DFT results

- cubic aluminum antimonide, substitutional As impurity at the Al site: r²SCAN+rVV10 with HSE06 band edges (remark: spin-orbit coupling matters here, and is left out; a charge may not be stable) (+1/+2) CTL above the VBM 0.22 eV, (+1/+2) CTL below the CBM 1.54 eV
- amorphous oxide with a metal composition of In:Ga:Zn = 2:1:1, O atom (bonded to 2 In and 1 Ga; 3.44 Å from the defect) at an O vacancy holding one H (charge +1; as H on metal; the missing O was bonded to 3 In and 1 Ga; nearest metals In at 2.0 Å, Ga at 2.0 Å, In at 2.7 Å, In at 3.3 Å and Ga at 3.6 Å): DFT (r2SCAN) (remark: not checked against measurements; a learned potential made the glass; without the cell's charged background, about 0.2 eV higher per unit of positive charge; with the core hole its sign may differ) initial-state O 1s core-level shift (CLS) from the mean O binding energy in the defect-free film 0.01 eV, O 1s binding energy shift in the initial-state approximation, relative to the same atom without the defect 0.09 eV
- the reaction WBr2* + H* → WBr* + HBr* on W(110): RPBE//rev-vdW-DF2 (remark: this method puts whole depositions too far uphill) reaction energy E_rxn, non-interacting separate adsorbates 2.17 eV
- RuAl [Pm-3m], He trapped at a vacancy of Ru: DFT (r2SCAN) (remark: not checked against measurements) log10 of the vacancy-to-host-atom ratio at which half of the helium is trapped at 100 °C -41.9, log10 of the vacancy-to-host-atom ratio at which half of the helium is trapped at 400 °C -23.2, log10 of the vacancy-to-host-atom ratio at which half of the helium is trapped at 800 °C -14.6
- first transition state in the aqueous cleavage of the Si-O bond of Si(CH3)2(CH2OC(O)(C(CH3)(=CH2)))-OCH3 by acid hydrolysis with H3O⁺, 3 further explicit waters, etchant at 1 mol/L, associative path; at this point: Si-O forms and H transfer: ωB97M-V/SMD//B3LYP-D4 Wiberg bond order between the central Si and the leaving O 0.49, q_IAO(central Si) 1.49 e, IAO charge on the leaving O -0.57 e, WBI of the forming Si–O bond 0.18
- the gas-phase dissociation RuCp(CO)2 → Ru(CO)2 + Cp: r²SCAN-D4//ωB97X-D3(BJ) (remark: not checked against measurements) D_0 4.03 eV
- beta-Ga2O3 [C2/m], Ag on Ga's site, on the Ga site with 6 O neighbours at a mean 2.00 Å, net spin 1 μB at charge +1 and 2 μB at charge 0: DFT (r2SCAN) (remark: the host also self-traps holes; such energies were too low in their lab check) E_opt (vertical), hole photoionization to the valence band from charge +1 1.36 eV
- CH3C(C)CHC(CH2)CH2 on Ru(10-15): RPBE//rev-vdW-DF2 (remark: the same calculation in rev-vdW-DF2 missed its lab check) reaction energy of formation from gaseous CH4 and gaseous H2 7.20 eV
- amorphous In-Ga-Zn oxide (In:Ga:Zn = 1:1:4), O atom (bonded to 1 In, 1 Ga and 2 Zn; 2.83 Å from the defect) at interstitial H (charge +1; as a hydroxyl; nearest metals Zn at 2.5 Å, Zn at 2.5 Å, In at 2.6 Å, Zn at 2.7 Å and In at 2.7 Å): LAK on r²SCAN geometries (remark: such values missed their lab check; a learned potential made the glass; includes a lasting rearrangement of the glass) ¹⁷O NMR quadrupolar coupling parameter C_Q 2.49 MHz
- HfO2 [P42/nmc], In on Hf's site, with the pure elements as reservoirs: rev-vdW-DF2 with HSE06 band edges (remark: not checked against measurements) formation energy (EF = Eg/2) 5.85 eV, lowest-formation-energy charge state at midgap -1 e
- gas-phase dissociation InMe2(NMe3)⁺ → InMe(NMe3)⁺ + CH3: ωB97M-V//ωB97X-D3(BJ) (remark: not checked against measurements) E_diss at 0 K 2.83 eV
- reaction in which HO2⁻ in water oxidizes the silicon–silicon bond of the Si model cluster SiH2(SiH3)-SiH3, 3 further explicit waters, etchant at 1 mol/L, multistep oxidation: DLPNO-CCSD(T)/CBS//B3LYP-D4 plus ωB97M-V/SMD solvation (remark: this method missed its lab check; the change with temperature is unreliable) log10 of the per-bond transition state theory rate in s⁻¹ at 80 °C in 1 M etchant 5.4
- alpha-quartz silica, substitutional C impurity at the Si site adjacent to a substitutional C impurity at the O site, charge +1, spin 1/2, about C1 symmetry, nucleus: O with 2 Si at 1.60 to 1.62 Å, 2.79 Å from the atom with the most spin: PBEsol on HSE06 geometries isotropic ¹⁷O hyperfine constant A_iso -2.60 MHz, A_dip(¹⁷O) (A∥ = A_iso + 2A_dip) -3.25 MHz, ¹⁷O quadrupole coupling constant -4.61 MHz, Voronoi atomic spin population ρ 0.019 electrons
- free pair of neutral lutetium and bismuth atoms, lowest electronic state found, relative to the separate atoms: scalar-relativistic MP2 (remark: not checked against measurements) potential energy of interaction with the atoms 1.1 Å apart 218.4 eV
- amorphous oxide with a metal composition of In:Ga:Zn = 1:3:2, O atom (bonded to 3 Ga; 3.02 Å from the defect) at interstitial H (charge -1; as H on metal; nearest metals Ga at 1.6 Å, Zn at 1.8 Å, Ga at 3.0 Å, Ga at 3.3 Å and Zn at 3.4 Å): LAK on r²SCAN geometries (remark: such values missed their lab check; a learned potential made the glass; usually not the lowest form at this charge) ¹⁷O NMR quadrupolar coupling parameter C_Q 5.67 MHz
- clean Si(001)-(2×1) apart from the reaction site, reaction CH3* + H* → CH4(g) (recombinative desorption) at neighbouring atoms of two dimers in one row (Ge-CH3 and Ge-H), 2.36 nm² cell: r²SCAN+rVV10 (remark: not checked against measurements; the reference surface relaxed to a lower form) ΔE_rxn (separated products) 0.88 eV, pre-desorption reaction energy (to adsorbed products) 0.70 eV, energy required to desorb the gaseous product 0.17 eV